- clean NiSi(010) (Pnma setting, b the shortest axis), surface Ni atom (bonded to 5 Si, and to Sn of the adsorbate; level with the adsorbate-free surface's top heavy atom) beside intact adsorbed Sn(NMe2)4, adsorbate coverage of 0.44 per nm²: r2SCAN ΔSCF on r2SCAN+rVV10 geometries (remark: its lab check passed, but had no case like this; the thin slab distorts; the surface is metastable, as it has a lower form; its calibration, in a metal, may not carry over; at best metastable, as a reacted form is lower) Ni 2p3/2 BE (vs. EF, one-point calibration to experiment) 852.89 eV